Computed values

| Compound | Space group | Case | Theory | Result |
|---|---|---|---|---|
| Mg3Sr2O5 | No. 12 | - | PET-MAD, harmonic, on a structure that the potential relaxed and DFT didn't | MLIP-predicted lowest ω_opt(Γ) (< 0 if imaginary) 76 cm^-1; highest zone-centre mode wavenumber from an ML force field neglecting LO/TO splitting 632 cm^-1; MLIP-predicted frequency of the softest cell-doubling mode (negative for an unstable mode) 51 cm^-1; largest imaginary phonon frequency from a machine-learning potential (given as negative, 0 if none) 0 cm^-1; upper limit of the phonon spectrum predicted by an ML potential 644 cm^-1; mean phonon frequency ⟨ω⟩ (MLIP) 328 cm^-1 |
| Nb2VO3 | P4/mmm | double counting: following, bands: r2scan, kelvin: 600 | r2SCAN+DMFT at 600 K, paramagnetic | charge gap of the paramagnetic DMFT solution 0.0 eV; long-time μ_loc (DMFT) 1.61 μB; DMFT local moment μ_loc (instantaneous) 2.22 μB |
| Ni2Ba3O5 | No. 17 | - | r2SCAN+U | calculated band gap Eg 1.9 eV |
| RuZnY2O6 | No. 14 | - | r²SCAN | mass per unit volume 6.32 g/cc; energy relative to competing phases 61 meV per atom; cohesive energy of the solid 5.90 eV atom⁻¹ |
| CoNbY | No. 189 | - | r²SCAN | ΔHf 0.1 eV atom⁻¹ |
| ScLa2N3 | No. 11 | - | r²SCAN | ΔHf -1.7 eV atom⁻¹ |
| TaFeSr2O6 | No. 14 | - | spin-polarised G0W0@r2SCAN | r²SCAN-based G₀W₀ offset of the lowest unoccupied d level above the conduction band edge 0.00 eV |
| Ca4O3 | No. 129 | - | r²SCAN | net magnetization 0.0 μB/atom |
| MoRuPdO6 | No. 1 | - | r²SCAN | ΔHf -1.4 eV atom⁻¹ |
| MoBi2O6 | No. 64 | - | r²SCAN | ΔHf -1.7 eV atom⁻¹ |
| Fe2SiO3Se | No. 14 | - | r2SCAN+rVV10 | ΔHf -1.7 eV atom⁻¹ |
| NiCoScF7 | C2221 | - | r2SCAN+U | mass per unit volume 4.04 g/cc; energy relative to competing phases 36 meV per atom |